Simulation summary

r2SCAN gives silicon-site tungsten (W_Si) in TiSi2 (Fddd, no. 70) (rich limits from the elemental reference phases or the onset of spontaneous vacancy formation, neglecting secondary compound phases) (remark: not checked against measurements) a solution energy of W under Ti-rich conditions, relative to bulk W of 1.18 eV and a solution energy of W under Si-rich conditions, relative to bulk W of 1.97 eV.

r2SCAN predicts that manganese at an interstitial site (Mn_i) in TiN (Fm-3m, no. 225) (remark: not checked against measurements) has a Mn defect formation energy (reference: elemental bulk Mn) of 7.26 eV.

DD-PBE0 on r²SCAN geometries gives an Rh atom dissolved interstitially in amorphous Si3N4 (total cell charge 0, mean over cells of the lowest-energy site) (remark: not checked against measurements; a learned potential made the glass; the guest binds to a flaw of the glass in some cells) a dissolution energy with respect to a free Rh atom of -3.22 eV.

r2SCAN predicts that an Bi atom dissolved interstitially in amorphous Al2O3 (charge state -1, E_F at midgap, averaged over the lowest-energy site of each cell) (remark: not checked against measurements; a learned potential made the glass) has a solution energy with respect to elemental bulk Bi of 4.48 eV and a dissolution energy with respect to a free Bi atom of 2.20 eV.